Computed values

| crystal | system | functional | result |
|---|---|---|---|
| second transition state in the aqueous cleavage of the Si-O bond of Si(OH)3-OH by NH3 | 3 further explicit waters, etchant at 1 mol/L, associative path; at this point: 2 H transfers | ωB97M-V/SMD//B3LYP-D4 | Wiberg bond order (WBO) of the silicon–oxygen bond to the leaving group 0.46; intrinsic atomic orbital (IAO) charge on the Si center 1.86 e; IAO charge on the leaving O -0.75 e |
| first transition state in the aqueous cleavage of the Si-O bond of Si(OSi(OH)3)2F-OSi(OH)3 (a cluster model of SiO2) by H3PO4 | 3 further explicit waters, etchant at 1 mol/L, associative path; at this point: Si-O forms | ωB97M-V/SMD//B3LYP-D4 | Wiberg bond order (WBO) of the silicon–oxygen bond to the leaving group 0.73; intrinsic atomic orbital (IAO) charge on the Si center 1.98 e; IAO charge on the leaving O -1.01 e; Si-O Wiberg bond order (forming bond) 0.19 |
| transition state 2 of the aqueous-phase Si(OSiH3)2(OH)-OSiH3 + H2SO4 reaction (Si–O scission, cluster model of SiO2) | 3 further explicit waters, etchant at 1 mol/L, its parts already together, associative path; at this point: Si-O breaks | ωB97M-V/SMD//B3LYP-D4 | Wiberg bond order (WBO) of the silicon–oxygen bond to the leaving group 0.18; intrinsic atomic orbital (IAO) charge on the Si center 1.90 e; IAO charge on the leaving O -0.86 e |
| third intermediate in the aqueous cleavage of the Si-O bond of SiF3-OSi(CH3)3 (a cluster model of a silylated oxide or low-k film) by HF with H3O⁺ | 3 further explicit waters, etchant at 1 mol/L, its parts already together, associative path; at this point: adduct | ωB97M-V/SMD//B3LYP-D4 | Wiberg bond order (WBO) of the silicon–oxygen bond to the leaving group 0.43; intrinsic atomic orbital (IAO) charge on the Si center 2.00 e; IAO charge on the leaving O -0.81 e |